Simulation summary

GW (G₀W₀@PBEsol) run on AlP [F-43m], on the lattice of AlAs finished: theoretical electronic band gap = 2.46 eV; vs expt.: unstrained AlP (F-43m): band gap = 2.5 eV (0 K)
GGA-PBE run on ordered SiAs₀.₅P₀.₅, ultrathin sheet, isotropic in-plane strain of +1% finished: theoretical electronic band gap = 1.72 eV
HSE run on ordered Mg₀.₅Cd₀.₅Se₀.₂₅Te₀.₇₅ [Amm2, no. 38] finished: theoretical electronic band gap = 1.94 eV
HSE06@PBE run on La2BiAlO6 [P-6m2] finished: theoretical electronic band gap = 3.18 eV
HSE06@PBE run on TaNbO₅ [Pmn2₁, no. 31], +3% (001) biaxial strain, out-of-plane dimension fixed finished: theoretical electronic band gap = 4.16 eV
PBEsol+D3 run on InAl₂N₃ [P3m1, no. 156], uniaxial [11̄00] strain of -3% finished: theoretical electronic band gap = 0.52 eV
WC run on ordered WSe₁.₅Te₀.₅, ultrathin sheet finished: theoretical electronic band gap = 1.40 eV
PBE0@PBE run on ordered In₁.₅Ga₀.₅O₃ [R3, no. 146], +3% (0001) biaxial strain finished: theoretical electronic band gap = 2.90 eV
GW (G₀W₀@PBEsol) run on ZrPtS₄ [P2/m, no. 10] finished: theoretical electronic band gap = 1.20 eV
GW (G₀W₀@PBE) run on CsMgF3 [Pm-3m] finished: theoretical electronic band gap = 10.48 eV
PW91 run on KScO₂ [R3̄m, no. 166], -0.8% (0001) biaxial strain finished: theoretical electronic band gap = 3.68 eV
GGA-PBE run on Ta₂VSi₆ [C222, no. 21], +3% (001) biaxial strain, out-of-plane dimension fixed finished: theoretical electronic band gap = 0.00 eV
GGA-PBEsol run on Al₄O₅ [Cmcm, no. 63], at the lattice parameters of Fe₄O₅ finished: theoretical electronic band gap = 0.70 eV
PBE+U run on Li₈WO₆ [R3̄, no. 148] finished: theoretical electronic band gap = 0.00 eV
rSCAN run on In₂NP [R3m, no. 160] finished: theoretical electronic band gap = 0.00 eV
r2SCAN+D3(BJ) run on PI₃ [R3̄, no. 148], uniaxial [11̄00] strain of -1.5% finished: theoretical electronic band gap = 2.13 eV
r2SCAN+rVV10 run on NbZrS2Te2, sheet finished: theoretical electronic band gap = 0.00 eV
HSE06@PBE run on 2H-AlN, under +2.25% shear between [11̄00] and [0001] finished: theoretical electronic band gap = 5.51 eV; vs expt.: unstrained AlN (wurtzite, P63mc): band gap = 6.0 eV (300 K)
DFT-LDA run on CdZnO2 [R-3m] finished: theoretical electronic band gap = 0.16 eV
GGA-PBEsol run on PbHf₂SiO₈ [P2, no. 3] finished: theoretical electronic band gap = 2.02 eV
revPBE run on willemite-II Si₃N₄ finished: theoretical electronic band gap = 4.07 eV; vs expt.: Si3N4 (amorphous): band gap = 5.0 eV (stoichiometric)
PBE+D3(BJ) run on ordered In₀.₇₅Ga₀.₂₅S [P3m1, no. 156] finished: theoretical electronic band gap = 0.83 eV
PBE0@PBE run on LaLuO₂S [P3m1, no. 156], +0.75% (0001) biaxial strain finished: theoretical electronic band gap = 4.71 eV
r2SCAN+rVV10 run on CdGe2I6 [P-3m1], +2.25% shear strain between [11-20] and [1-100] finished: theoretical electronic band gap = 2.06 eV